DFT-r2SCAN run on K2PbHfSe4 [P2/m] finished: volume = 28.9 Å³/atom
DFT-HSE06 run on RbDySe2 [R-3m, rhombohedral] finished: largest spin moment on one atom = 4.881 μB